First-principles data

Q: What does HSE06 hybrid DFT give for orthorhombic perovskite BTO (+4.5% shear, axes [010] and [100]) (remark: doubtful)?
A: The harmonic mean of the directional hole effective masses is 1.408 mₑ.

Q: What does LMBJ give for BaNa2GeSSe3 in Cm, #8 (+2% biaxial (001) strain at constant perpendicular cell length)?
A: The harmonic mean of the directional hole effective masses is 1.372 mₑ.

Task: estimate the DFT-LDA result for Cu3AgCd2Si2S4Te4 in C2 (remark: doubtful: the gap is so narrow that the bands may be inverted).
Answer: harmonic mean of the directional hole effective masses 0.468 mₑ

Q: What does TASK give for Sn2SeTe in Pmn21 (+1.6% uniaxial strain along [100])?
A: The harmonic mean of the directional hole effective masses is 0.201 mₑ.